Compound & Case & Theory & Remark & Result \\
\hline
elementary step Al(CH$_{3}$)I$_{2}$* + * → Al(CH$_{3}$)I* + I* on Mo(111) & - & harmonic transition-state theory on rev-vdW-DF2 & this method missed its lab check on barriers & log10 of the forward rate constant in s⁻¹ (200 °C) 11.4; log10 of the forward rate constant in s⁻¹ (300 °C) 11.5; log10 of the forward rate constant in s⁻¹ (400 °C) 11.6; log10 of the backward rate constant in s⁻¹ (300 °C, per site at unit coverages) 6.4; log10 of the reaction probability per collision from the gas (300 °C) 0.0 \\
reaction Ru(Me-amd)2* + O* → Ru(Me-amd)* + CH3NC(CH3)(O)NCH3* on Ru(0001) & Me-amd: N,N'-dimethylacetamidinate & harmonic transition-state theory on RPBE//rev-vdW-DF2 & the saddle is only one stage's, and another may be higher; the barrier may be too low, as DFT didn't follow the whole path; DFT didn't follow the whole path & log10 of the forward rate constant in s⁻¹ (200 °C, per site at unit coverages) -5.3; log10 of the forward rate constant in s⁻¹ (300 °C, per site at unit coverages) -1.9; log10 of the forward rate constant in s⁻¹ (400 °C, per site at unit coverages) 0.6; log10 of the backward rate constant in s⁻¹ (300 °C, per site at unit coverages) 5.2 \\